First-principles data

compound & symmetry & case & method & remark & result \\
\hline
c-In2O3 & - & Ga at the In position next to N at the O position, charge +3, spin 1, on the In site with 6 O at a mean 2.19 Å, about C1 symmetry, nucleus: In with 5 O at 2.09 to 2.17 Å, 2.87 Å from the atom with the most spin & HSE06 & the ground state is unsure & e²Qq/h of ¹¹⁵In 237 MHz; electric field gradient asymmetry parameter 0.23; net unpaired spin inside the atomic Voronoi polyhedron 0.009 electrons; net s-electron spin within the atom's projector augmented-wave sphere -0.001 electrons; N_p↑ − N_p↓ in the atom's PAW sphere 0.001 electrons; N_d↑ − N_d↓ in the atom's PAW sphere 0.004 electrons \\
InGaZnO4 & P2/m & Li at the Zn position next to Mg at the Zn position, Ga and Zn ordered in rows, charge +1, spin 1, about Cs symmetry, nucleus: In with 6 O at 2.15 to 2.26 Å, 3.1 Å from the atom with the most spin, mean of 2 alike & r2SCAN on HSE06 geometries & - & e²Qq/h of ¹¹⁵In 194 MHz; net unpaired spin inside the atomic Voronoi polyhedron -0.003 electrons \\